compound & method & remark & result \\
\hline
ZrRu(110) on top of Si$_2$N$_2$O(010) & r2SCAN+rVV10 with HSE06 band edges & this method failed a lab check: a barrier's change between two metals on one substrate & φ$_{Bn}$ 3.27 eV; φ$_{Bp}$ 3.38 eV \\
GaN channel with an a-Ta$_{0.7}$La$_{0.3}$O$_{2.2}$ dielectric & r2SCAN with hybrid band edges & a learned potential made the glass; this method failed a lab check: barrier for electrons & conduction band offset (Ta$_{0.7}$La$_{0.3}$O$_{2.2}$ minus GaN) 1.595 eV \\
CaSi/Si(110) interface, with H segregation & r2SCAN with HSE06 band edges & this method failed its lab check & φ$_{Bn}$ 0.59 eV; φ$_{Bp}$ 0.53 eV \\
Ni$_2$B/GaN(000$\bar{1}$) interface & r2SCAN with HSE06 band edges & this method failed its lab check & φ$_{Bn}$ 0.53 eV; φ$_{Bp}$ 2.62 eV \\
tetragonal YSi$_2$(001) on top of ZnSe(100) & r2SCAN+rVV10 with HSE06 band edges & this method failed a lab check: a barrier's change between two metals on one substrate & φ$_{Bn}$ 1.06 eV; φ$_{Bp}$ 1.28 eV \\
GaN channel with an a-B$_{0.6}$Ge$_{0.4}$O$_{1.7}$ dielectric & r2SCAN with hybrid band edges & a learned potential made the glass; this method failed a lab check: barrier for electrons & conduction band offset (B$_{0.6}$Ge$_{0.4}$O$_{1.7}$ minus GaN) 2.789 eV \\
ScAl$_3$(100) on top of Cu$_2$ZnSiTe$_4$(001) & r2SCAN+rVV10 with HSE06 band edges & this method failed a lab check: a barrier's change between two metals on one substrate & φ$_{Bn}$ 0.16 eV; φ$_{Bp}$ 0.72 eV \\
HfGa$_3$/BP(110) interface & r2SCAN with HSE06 band edges & this method failed its lab check & φ$_{Bn}$ 1.29 eV; φ$_{Bp}$ 0.66 eV \\